Simulation summary

1. AlN, C–C defect pair (C_N–C_N), charge +3, spin 1/2, about Cs symmetry, nucleus: Al with 4 N at 1.87 to 1.91 Å, 3.8 Å from the atom with the most spin, mean of 2 alike: DFT-HSE06 (remark: the isotropic part lacks core polarization) smallest-magnitude principal component of A(²⁷Al) 4.13 MHz, intermediate-magnitude principal value of the ²⁷Al hyperfine tensor 4.42 MHz, aluminum-27 A-tensor principal value with the largest magnitude 5.52 MHz